[PBEsol on rescaled r2SCAN geometries] added fluorine atom in amorphous Ti42C17N41, in one cell, at the highest saddle of the easiest endless path, with nearby atoms Ti 2.05, Ti 2.13, Ti 2.28, Ti 2.36 Å away, without zero-point energy (remark: not checked against measurements; the glass itself settled at a site, which makes this unsure; a most stable site has a host atom moved to another place, and a lower one may have been missed; for H in metallic glasses such barriers are mostly above the measured ones; a learned potential made the glass): activation energy of diffusion = 2.21 eV
[r2SCAN meta-GGA] Ni2Al3 [P-3m1, No. 164], V(Al)× center, chemical-potential range limited by precipitation of the pure elements or by vacancies forming spontaneously, without other compounds as competing phases (remark: not checked against measurements): formation energy (Ni-rich) = 2.15 eV, formation energy (Al-rich) = 3.22 eV
[r2SCAN meta-GGA] amorphous In-Zn-O with In:Zn = 1:5, Zn atom (bonded to 3 O and 1 H; to 4 O without the defect; 1.71 Å from the defect) at an O vacancy holding one H (charge +1; as H on metal; the missing O was bonded to 4 Zn; nearest metals Zn at 1.9 Å, Zn at 2.0 Å, Zn at 2.1 Å, Zn at 3.1 Å and Zn at 3.1 Å) (remark: such values missed their lab check; a learned potential made the glass; the sign means little, as η is near 1): quadrupole coupling C_Q of ⁶⁷Zn = -12.5 MHz, field-gradient asymmetry η = 0.97
[r2SCAN+rVV10] polar Pca2₁ phase of Hf0.5Zr0.5O2 with 12.5 cat.% Ho and compensating vacancies on 3.12% of O sites, no applied stress, one SQS realization with cell contents Hf14Zr14Ho4O62 (remark: not checked against measurements; 4f levels left out): calculated band gap (counting any defect levels) = 4.2 eV
[r2SCAN meta-GGA] beta-Si3N4 [P63/m], interstitial Ta, net spin 3 μB at charge +2 and 2 μB at charge +1 (remark: such barriers missed their lab check, and real ones can be far lower): Marcus capture barrier (electron capture at charge +2) = 1.42 eV, classical capture barrier from the configuration-coordinate curves (hole capture at charge +1) = 1.09 eV, Marcus capture barrier (hole capture at charge +1) = 1.37 eV
[r2SCAN ΔSCF] amorphous In-Ga-Zn-O (In:Ga:Zn = 2:1:2), In atom (with a share of the trapped electrons; neighbours O at 2.07, 2.12, 2.27 and 2.43 Å; nearest metal Zn at 2.56 Å; 2.67 Å from the defect) at interstitial H (charge -1; as a hydroxyl; nearest metals Zn at 2.4 Å, Zn at 2.5 Å, In at 2.7 Å, In at 2.9 Å and In at 3.0 Å) (remark: not checked against measurements; a learned potential made the glass; it may ionize in a larger cell; metals trap two of the electrons, and in HSE06 such forms are almost never as stable as charge +1; includes a lasting rearrangement of the glass; without the cell's charged background, about 0.2 eV higher per unit of positive charge): core-level In 3d binding-energy shift (relative to its element's mean in the defect-free film) = -0.77 eV
[optB88-vdW//rev-vdW-DF2] elementary step CH2CHCH* + * → CHCHCH* + H* on Pt(111) (remark: the same calculation in rev-vdW-DF2 missed its lab check): activation barrier from the adsorbed reactant = 0.92 eV
[RPBE + harmonic transition-state theory on rescaled rev-vdW-DF2 geometries and vibrations] inward diffusion of O at the Si-terminated IrSi(011) surface, axes b < a < c, the most weakly bound atom of an adsorbed layer of 10.2 O atoms/nm² (8 per cell), with the others left on the surface, from its most stable site on the surface to that up to 2.15 Å deep (remark: not checked against measurements; the layer reconstructs the surface, and other reconstructions may be lower; a whole plane shifted sideways, so it may depend on the slab's size; the highest saddle may be that of a move along the surface; the saddle leads to a state with a displaced host atom): log10 of the rate constant in s⁻¹ (200 °C) = -14.1, log10 of the rate constant in s⁻¹ (300 °C) = -9.4, log10 of the rate constant in s⁻¹ (400 °C) = -6.0
[rev-vdW-DF2] surface reaction HCHO_ads → HCO_ads + H_ads on Mo(110) with 8.9 × 10¹⁴ cm⁻² of preadsorbed Cl, A = 1.12 nm² (remark: not checked against measurements; the layer rearranges into a higher form than its reference, and a lower one may exist): reaction energy (each species adsorbed separately) = -0.16 eV
[harmonic transition-state theory on RPBE//rev-vdW-DF2] reaction Al(N(CH3)2)2(acac)* → Al(N(CH3)2)(acac)* + N(CH3)2* on Al/Cu-terminated θ-CuAl2(101), acac: acetylacetonate: log10 of the forward rate constant in s⁻¹ (200 °C) = 12.7, log10 of the forward rate constant in s⁻¹ (300 °C) = 12.8, log10 of the forward rate constant in s⁻¹ (400 °C) = 12.8, log10 of the backward rate constant in s⁻¹ (300 °C, per site at unit coverages) = 12.5, log10 of the reaction probability per collision from the gas (300 °C) = -6.3
[PBEsol on HSE06 geometries] GaAs, Na(Ga) center, charge -1, spin 1/2, about C3v symmetry, nucleus: Ga with 4 As at 2.41 to 2.47 Å, 6.71 Å from the atom with the most spin, mean of 3 alike (remark: the isotropic part lacks core polarization): isotropic ⁶⁹Ga hyperfine coupling a = 1.50 MHz, axial ⁶⁹Ga hyperfine coupling b (A∥ = a + 2b) = 1.90 MHz
[HSE06 hybrid DFT] GaSb, Cd(Ga) center (remark: an unsure finite-size correction; spin-orbit coupling matters here, and is left out; may be too deep; not checked against measurements): transition level above valence band (0/-1) = 0.11 eV, transition level below conduction band (0/-1) = 0.77 eV